Computed values

Within GGA-PBEsol, Ag2CuIn (P3m1) (+1.5% biaxial strain in the (0001) plane) is found to have an ε_zz (z normal to the (0001) plane) of -1.440 %. Within GGA-PBE, InGaNAs (R3m, #160) ((0001) in-plane biaxial strain of -1.2%) is found to have an ε_zz (z normal to the (0001) plane) of 1.104 %.